First-principles data

compound	case	method	mean Ta–O(phenolic) bond length [Å]	mean bond length from Ta to the ligand's carbonyl O [Å]	average Ta–OH bond length [Å]	number of H-bonds donated by the solute to the outer waters	number of hydrogen bonds donated to the solute by outer-shell water molecules
[Ta(C6H5O3)(OH)4] in aqueous solution	octahedral, singlet, ligand bound by 1 carbonyl O and 1 phenolic O; ligand, in any protonation state: maltolate	B3LYP-D4/C-PCM with 12 explicit outer waters	2.111	2.211	1.946	3	5